First-principles data

r2SCAN+rVV10 with HSE06 band edges gives hexagonal NbN(10-11) on top of TiO2(110) (P42/mnm), fit 4 (remark: this method failed a lab check: a barrier's change between two metals on one substrate) a ΦBn of 0.399 eV and a ΦBp of 2.98 eV.
r2SCAN+rVV10 with HSE06 band edges predicts that the SiH/PtTeSe vdW heterojunction has a CBM of SiH relative to PtTeSe of 1.87 eV.
r2SCAN+rVV10 gives rhombohedral CuAlO2(01-12)/double perovskite Ca3WO6(001) an ideal work of separation of 1.32 J m-2, a shortest interatomic distance across the interface of 1.85 Å and an interfacial dipole of 1.76 eV.
r2SCAN+rVV10 gives Cmce Ga(001) on F-43m GaP(110), fit 2 (remark: this method failed a lab check: work of separation) an ideal work of separation of 1.00 J m-2.
r2SCAN+rVV10 with HSE06 band edges predicts that R-3c LaAlO3(10-14) on Ia-3 Gd2O3(110) (remark: 4f levels left out) has a VBM of LaAlO3 relative to Gd2O3 of 0.161 eV and a CBM of LaAlO3 relative to Gd2O3 of 0.0130 eV.
r2SCAN+rVV10 with HSE06 band edges predicts that cubic TiIr3(110) on top of orthorhombic CaZrO3(100) (remark: this method failed a lab check: a barrier's change between two metals on one substrate) has a ΦBn of 2.10 eV and a ΦBp of 3.53 eV.
r2SCAN+rVV10 with HSE06 band edges predicts that hexagonal WSe2(0001)/cubic BeS(111)B has a VBM of WSe2 relative to BeS of 0.654 eV and a CBM of WSe2 relative to BeS of -2.01 eV.
a dielectric-dependent hybrid + SOC gives PbTiO3/SrSnO3 (substrate: GdScO3(001)) (remark: this method failed a lab check: barrier for electrons) a CBM of SrSnO3 relative to PbTiO3 of 0.231 eV.